When an ultrathin sheet of ordered PbTe$_{0.75}$Se$_{0.25}$ is calculated with r²SCAN (remark: doubtful: it includes the strain energy of another functional's geometry), the alloy formation energy referenced to the corresponding PbSe and PbTe sheets is 14.20 meV atom⁻¹.